First-principles data

| crystal | space group | theory | formation energy per atom [eV per atom] | experimental value |
|---|---|---|---|---|
| KCrMoF6 | I-4m2 | r2SCAN | -2.74 | - |
| MnVO3 | Cc, no. 9 | r2SCAN+U | -2.28 | - |
| Eu2SiS4 (europium thiosilicate) | P2_1/m, no. 11 | r2SCAN | -1.77 | - |
| MnFe2ZrTe2 | P-4m2, no. 115 | PBE | -0.20 | - |
| FeCrBr4 | Fdd2, no. 43 | r2SCAN+U+rVV10 | -0.86 | - |
| RaCoCrO4 | Cc, no. 9 | r2SCAN | -2.14 | - |
| K3BeF5 | I4/mcm | r2SCAN+rVV10 | -3.28 | - |
| LiB3O5 (lithium triborate) | P2_1, no. 4 | PBE | -2.24 | Li2B6O10 (Pna21): formation enthalpy -1113.7 kcal/mol (polycrystal, 298 K, solution calorimetry) |
| Zr2Se3I | P21/m | r2SCAN+rVV10 | -1.44 | - |
| BaPtSi | I4_1md, no. 109 | PBE | -0.77 | - |
| MnNiBe2P | P4/nmm, no. 129 | r2SCAN+rVV10 | -0.34 | - |
| Li3Tm2Ir | P4/mmm, no. 123 | PBE | -0.31 | - |